Computed values

Formula  Symmetry  System  Functional  Remark  Result
gas-phase reaction Ta(tBu)F4 → TaHF4 + Me2C=CH2  -  -  ωB97M(2)//PBE0-D3(BJ)  not checked against measurements  reaction enthalpy ΔHr at T = 298 K 122.1 kJ mol⁻¹
Cl-covered Ir(111) (5.9 Cl atoms per nm² on the terrace)  -  etch step *IrCl2 + *Cl → IrCl3(g) (the Ir is an adatom, and takes Cl from the terrace), 1.02 nm² surface cell  transition-state theory on rev-vdW-DF2//r²SCAN+rVV10  not checked against measurements; the products lie above the transition state  log10 of the rate constant for crossing the barrier (in s⁻¹) at 25 °C 8.4; log10 of the rate constant for crossing the barrier (in s⁻¹) at 250 °C 10.2; log10 of the rate constant for crossing the barrier (in s⁻¹) at 600 °C 11.1
TiN(111) fully covered by NH groups sitting where the next N atoms would be  -  reaction N-H* + MoO2Cl2 → N-MoOCl2(OH)*, 0.93 nm² supercell  RPBE//r²SCAN+rVV10  r2SCAN+rVV10 missed its lab check on barriers  transition-state energy relative to the separated reactants 0.63 eV
diamond cubic Si  Fd3̄m  substitutional Al, N_defect = 1e20 cm^-3, charge state -1, free-carrier scattering omitted  r²SCAN + T-matrix and Boltzmann transport  this method missed its lab check on dopants that give free carriers  average phonon-defect relaxation rate 1/τ at 1 THz, force-constant change only 0.018 ns⁻¹; average phonon-defect relaxation rate 1/τ at 1.5 THz, force-constant change only 0.094 ns⁻¹; average phonon-defect relaxation rate 1/τ at 2 THz, force-constant change only 0.33 ns⁻¹; average phonon-defect relaxation rate 1/τ at 3 THz, force-constant change only 3.4 ns⁻¹; average phonon-defect relaxation rate 1/τ at 4 THz, force-constant change only 43 ns⁻¹; average phonon-defect relaxation rate 1/τ at 6 THz, force-constant change only 35 ns⁻¹
NiSi₂  Fm3̄m  unsupported (111) film with a thickness of 2.18 nm, made, 21-atomic-layer slab, Si-terminated on both sides, unrelaxed spacing of 0.78 Å to the subsurface Ni layer, T = 300 K, transport along [101̄], projected onto atomic spheres  r2SCAN meta-GGA  -  layer-resolved ballistic conductance fraction (layer 7 from the top, Si plane) 2.2 %; layer-resolved ballistic conductance fraction (layer 8 from the top, Ni plane) 9.2 %; layer-resolved ballistic conductance fraction (layer 9 from the top, Si plane) 2.6 %; layer-resolved ballistic conductance fraction (layer 10 from the top, Si plane) 2.4 %; layer-resolved ballistic conductance fraction (layer 11 from the top, Ni plane) 8.8 %
tetragonal BaTiO₃(001) film (space group P4mm) between two short-circuited LaO-terminated LaNiO₃(001) electrodes  -  17 cation planes thick, ending in TiO2, cubic perovskite LaNiO3 strained to fit the film, abrupt single-domain model, at the interface that the polarization points toward  r²SCAN+rVV10  not checked against measurements  height of the first electrode layer above the film's outermost cations 1.95 Å; buckling of the first electrode layer 0.25 Å; areal charge density σ of the nearer electrode half from Bader analysis 1.37 e/nm²; mean Bader charge q_Bader of the film's outermost O -1.31 e; Δz_max of the film's O beyond its outermost cations 0.00 Å
freestanding (112)-oriented tetragonal HfO₂ (P42/nmc) thin film with a thickness of 8 cation layers  -  indexed with a = 3.6 Å, b = 3.6 Å, c = 5.2 Å, coverage of 1 H₂O per 36 Å² on each surface  one-shot HSE06 on r²SCAN+rVV10 orbitals and geometries  the same calculation in r2SCAN+rVV10 missed its lab check; it may have no barrier to the lower form; only metastable  surface formation energy (mean of both faces, relative to the crystal and free H2O at 0 K) 0.6 J m-2; binding energy per adsorbed H₂O relative to the pristine film (negative for favorable binding) -2.566 eV
reaction W(N(CH3)2)* → W* + N(CH3)2* on Si-terminated tetragonal WSi2(112)  -  -  optB88-vdW//rev-vdW-DF2  this method puts whole depositions too far uphill  energy of reaction with all species adsorbed separately 0.60 eV
HBr-adsorbed MgO(100) (surface density 8.5 HBr nm⁻², no preadsorbed species)  -  reaction HBr(g) → HBr(surface, split or whole), 1.41 nm² surface cell  rev-vdW-DF2//r²SCAN+rVV10  not checked against measurements; a rebuilt layer, which a real surface needn't reach  mean reaction energy between zero coverage and this coverage -1.14 eV; mean energy of reaction for raising the coverage from 5.7 per nm² to this value -1.08 eV
gaseous Si(OH)3(OMe)  -  name: trihydroxy(methoxy)silane  ωB97M-V//ωB97X-D3(BJ)  not checked against measurements  first vertical ionization energy 10.91 eV; ionization energy (adiabatic) 9.91 eV
α-Al₂O₃  R3̄c  Ir substituting for Al, total magnetic moment 3 μB for q = +3 and 2 μB for q = +2  HSE06 hybrid DFT  -  ΔQ (+3/+2) 1.02 amu^½ Å; largest atomic displacement between the +3 and +2 charge states 0.09 Å
reactant complex (RC) for the ligand-exchange reaction Co(CH₂CHCH₂)(CO)₃ + Zn(C₂H₅)₂ → Co(C₂H₅)(CO)₃ + Zn(CH₂CHCH₂)(C₂H₅) in the gas phase  -  S = 0  ωB97X-D3(BJ)  -  Zn-C internuclear distance for the bond formed in going from reactants to products 2.51 Å; Mayer bond order for the zinc–carbon bond established in the course of the reaction 0.45